Task: estimate the r²SCAN+rVV10 result for a free-standing (-101) film of 8 cation layers cut from monoclinic (P21/c) HfO2 (with 1 HCl taken up on each face per 35 Å² cell) (remark: not checked against measurements).
Answer: layer-averaged bond length for cation layer 1 (layer 1 outermost, both faces averaged) 2.129 Å, layer-averaged bond length for cation layer 2 (layer 1 outermost, both faces averaged) 2.125 Å, layer-averaged bond length for cation layer 3 (layer 1 outermost, both faces averaged) 2.126 Å and layer-averaged bond length for cation layer 4 (layer 1 outermost, both faces averaged) 2.125 Å

Q: What does r²SCAN+rVV10 give for a free-standing (-111) film of 3 cation layers cut from monoclinic (P21/c) Hf0.5Zr0.5O2 (Hf and Zr in alternate planes, bare) (remark: not checked against measurements)?
A: The layer-averaged bond length for cation layer 1 (layer 1 outermost, both faces averaged) is 2.114 Å and the layer-averaged bond length for cation layer 2 (layer 1 outermost, both faces averaged) is 2.134 Å.